DFT results

At the HSE level, Bi2IrMg6 (P31m) shows a density of states within about 0.4 eV of the Fermi level of 0.241 states/eV per atom.